Computed values

Formula  Symmetry  System  Method  Remark  Result
MoH2(a) → MoH(a) + H(a) on the Si-terminated (110) face of Mo3Si  -  -  harmonic transition-state theory on optB88-vdW//rev-vdW-DF2  the same calculation in rev-vdW-DF2 missed its lab check on barriers  log10 of the forward rate constant in s⁻¹ (200 °C) 10.3; log10 of the forward rate constant in s⁻¹ (300 °C) 10.8; log10 of the forward rate constant in s⁻¹ (400 °C) 11.2
BCl3/Cu(111)  -  -  detailed balance with unit sticking on optB88-vdW//rev-vdW-DF2  the same calculation in rev-vdW-DF2 missed its lab check on binding energies  log10 of the desorption rate constant in s⁻¹ (200 °C) 12.1; log10 of the desorption rate constant in s⁻¹ (300 °C) 12.7; log10 of the desorption rate constant in s⁻¹ (400 °C) 13.1
H3PO4-promoted aqueous-phase hydrolysis of the Si-O linkage in the Si(OSiH3)(OH)2-OSiH3 cluster representing SiO2  -  associative attack at 1 molar etchant, with 3 more water molecules included explicitly  PBE0-D3(BJ)/SMD//B3LYP-D4  this method missed its lab check  Gibbs energy of the reactant complex relative to the separated reactants (25 °C) 14.4 kJ/mol; Gibbs energy of the first transition state relative to the separated reactants (Si-O forms and H transfer, 25 °C) 66.2 kJ/mol; Gibbs energy of the first intermediate relative to the separated reactants (adduct, 25 °C) 57.2 kJ/mol; Gibbs energy of the second intermediate relative to the separated reactants (adduct, 25 °C) 80.5 kJ/mol; Gibbs energy of the product complex relative to the separated reactants (25 °C) 27.1 kJ/mol
reaction Rh(chd)* → Rh(cyclo[CH2CHCHCHCHCH])* + H* on Rh(111)  -  chd: 1,3-cyclohexadiene  rev-vdW-DF2  -  C-H distance in the transition state (breaking bond) 1.18 Å; magnitude of the transition state's imaginary frequency (rigid slab) 210 cm-1; net Bader charge on the adsorbate in the transition state 0.14 e; zero-point correction to the forward barrier -0.11 eV
aqueous [Bi(OH)2(H2O)4]⁺  -  roughly octahedral, singlet  B3LYP-D4/C-PCM with 12 explicit outer waters  -  mean bond length from Bi to hydroxide 2.195 Å; mean bond length from Bi to water 2.618 Å; mean number of hydrogen bonds donated to the outer waters 9.5; mean number of hydrogen bonds accepted from the outer waters 7
the reaction CH3C(C)CH3* → CH3C(C)CH2* + H* on Ru(10-15)  -  -  rev-vdW-DF2  not checked against measurements  reaction energy (each species adsorbed separately) -0.68 eV
cubic diamond (carbon)  -  substitutional Nb (NbC), q = -1, S = 2/2, without phonon–carrier scattering, n_def = 1×10²⁰ cm⁻³  HSE06 (partly with r2SCAN force constants) + T-matrix and Boltzmann transport  the same calculation in r2SCAN missed its lab check on dopants that give free carriers; leaves out scattering by the defect's spin or reorientation; from a small supercell, whose images affect the defect strongly  lattice thermal conductivity at 300 K (free paths limited by boundaries to 20 nm) 62.0 W/(m K); lattice thermal conductivity at 300 K (free paths limited by boundaries to 100 nm) 164 W/(m K); lattice thermal conductivity at 300 K (free paths limited by boundaries to 1000 nm) 308 W/(m K)
one Bi atom on free-standing graphene with a six-atom hole (one ring) whose 6 rim atoms are replaced by N  -  -  RPBE on r2SCAN+rVV10 geometries  the same calculation in r2SCAN+rVV10 missed its lab check  binding energy (at its deepest site, against the free atom, positive if bound) 3.39 eV; energy relative to an adatom on the pristine sheet (at its deepest site) -3.50 eV
gaseous MoCpCl(CO)2  -  name: dicarbonylchloro(cyclopentadienyl)molybdenum  r2SCAN-D4//ωB97X-D3(BJ)  not checked against measurements; a ground state's spin is unsure  vertical ionization energy 7.38 eV; adiabatic ionization energy 7.16 eV; vertical electron affinity 1.90 eV; adiabatic electron affinity 2.26 eV
interstitial Cu impurity in a-Si:H with hydrogen concentration of 10 at.%  -  total charge -1, E_F halfway between the band edges, sample mean over cells with the metal at each cell's lowest-energy site  r2SCAN  not checked against measurements; a learned potential made the glass; the glass settled further in some cells  solution energy (against bulk Cu) 0.30 eV; solution energy (against a free Cu atom) -3.60 eV
amorphous InGaZnO4  -  O atom (bonded to 1 In, 1 Ga and 2 Zn; to 1 In, 1 Ga and 1 Zn without the defect; 2.60 Å from the defect) at interstitial H (charge -1; as a hydroxyl; nearest metals Ga at 2.4 Å, In at 2.5 Å, In at 2.7 Å, In at 2.9 Å and In at 3.1 Å)  r2SCAN  not checked against measurements; a learned potential made the glass; metals trap two of the electrons, and in HSE06 such forms are almost never as stable as charge +1; includes a lasting rearrangement of the glass; without the cell's charged background, about 0.2 eV higher per unit of positive charge; with the core hole its sign may differ  initial-state O 1s binding-energy shift (relative to its element's mean in the defect-free film) -0.39 eV; initial-state O 1s binding-energy shift (relative to the same atom without the defect) -0.20 eV
Al1 C1 Ta2  P63/mmc  Ru atom occupying an Al lattice site (RuAl)  PBEsol on r2SCAN geometries  not checked against measurements  solution energy (against bulk Ru and bulk Al) 1.01 eV
diamond cubic silicon  -  F interstitial adjacent to an O interstitial (F_{i}–O_{i}), charge 0, spin 1/2, about Cs symmetry, nucleus: Si with 4 Si at 2.33 to 2.36 Å, 5.45 Å from the atom with the most spin  DD-PBE0 on HSE06 geometries  this charge is never the stable one  net spin on the atom (in its Voronoi cell) 0.009 electrons
CH3C(CH2)(CH3)N* → CH3C(CH2)CH3* + N* on ε-TaN(10-11) (N-terminated)  -  -  rev-vdW-DF2  this method missed its lab check  activation barrier from the adsorbed reactant 0.71 eV
N3 Nb4  I4/mmm  W atom occupying a Nb lattice site (WNb), lowest of the nonequivalent sites, elemental-reference or zero-vacancy-energy bounds for the rich limits, equilibrium with other compounds disregarded  PBEsol on r2SCAN geometries  not checked against measurements  solution energy (Nb-rich, W from bulk W) 1.30 eV; solution energy (N-rich, W from bulk W) -0.74 eV
the reaction Al(CH3)2F* → Al(CH3)2* + F* on W(110)  -  -  optB88-vdW//rev-vdW-DF2  this method puts whole depositions too far uphill; a bond is so stretched that an adsorbate may be little more than its pieces  reaction energy (each species adsorbed separately) 0.46 eV